{"compound": "a-InGaZnO (In:Ga:Zn = 2:3:1)", "system": "O atom (bonded to 2 In and 1 Ga; 3.13 Å from the defect) at an O vacancy (charge 0; the missing O was bonded to 1 In and 2 Ga; nearest metals Ga at 1.6 Å, In at 1.7 Å, Ga at 2.8 Å, Ga at 3.2 Å and Ga at 3.6 Å)", "method": "LAK on r2SCAN geometries", "remark": "such values missed their lab check; a learned potential made the glass; includes a lasting rearrangement of the glass", "C_Q (e²qQ/h) of ¹⁷O [MHz]": 5.13}